formula	symmetry	case	theory	remark	result
Tl6BiSbO6	Cm	-	GGA-PBE	doubtful	hole eff. mass (directional harmonic avg.) 1.183 mₑ
Na2LiS3	Amm2	-2% biaxial strain in the (001) plane	r2SCAN meta-GGA	-	hole eff. mass (directional harmonic avg.) 0.877 mₑ
ordered Ba0.5Sr0.5FI	R-3m	-	vdW-DF-C09	-	hole eff. mass (directional harmonic avg.) 0.696 mₑ
YAl3N4	C2/m	-	GGA-PBE	-	hole eff. mass (directional harmonic avg.) 0.528 mₑ
HfMoO5	C2/m	Cm order with 86% unlike pairs	DFT-LDA	-	hole eff. mass (directional harmonic avg.) 1.987 mₑ
ordered In0.5Ga0.5Se	P3m1	-1.5% uniaxial strain along [11-20]	PBEsol+D3(BJ)	-	hole eff. mass (directional harmonic avg.) 0.224 mₑ; total energy per atom referenced to zero strain 1.214 meV per atom; uniaxial stress σ (positive in tension) -1.079 GPa
defect chalcopyrite CdGa2Se4	I-4	+1.5% biaxial strain in the (110) plane, other dimensions held	r2SCAN meta-GGA	-	hole eff. mass (directional harmonic avg.) 0.408 mₑ; total energy per atom referenced to zero strain 2.864 meV per atom; mean in-plane normal stress in the tension-positive convention 1.305 GPa
ordered Sn0.5Si0.5O2	Imm2	-	TPSS	doubtful	hole eff. mass (directional harmonic avg.) 3.226 mₑ
β-quartz silica	-	+1.5% uniaxial strain along [1-100]	GGA-PBE	doubtful	hole eff. mass (directional harmonic avg.) 2.530 mₑ
Sn3ZnO4	R3m	at 1 GPa	rev-vdW-DF2	-	hole eff. mass (directional harmonic avg.) 1.383 mₑ
BiSbSe3	-	sheet, +2.25% biaxial strain in its plane	GGA-PBE	-	hole eff. mass (directional harmonic avg.) 0.844 mₑ
KPd2O3	R-3m	-	RPBE	doubtful	hole eff. mass (directional harmonic avg.) 1.103 mₑ